First-principles data

* cuprite Cu2O, (111)-oriented surface, 4.9 Å thick layer: PBE+D3 theoretical direct gap Eg,dir 0.843 eV; vs observed: bulk Cu2O (Pn-3m): band gap = 2.1 eV (direct)